Simulation summary

near-interfacial O_i defect in an a-HfO2/a-In2O3 stack, interface 1, 0.0 Å into a-HfO2, bonds to 1 Hf + 2 O (q = +2) and to 2 Hf + 1 In (q = -2)
functional: HSE06
remark: one site in one model; one charge is only metastable; not converged with the cell's size; this method missed its lab check
Et − Ev (0/-1), a-In2O3: 2.34 eV
depth of the (0/-1) defect level below the conduction band edge of amorphous In2O3: -0.30 eV
Et − Ev (0/-1), a-HfO2: 2.64 eV
depth of the (0/-1) defect level below the conduction band edge of amorphous HfO2: 2.92 eV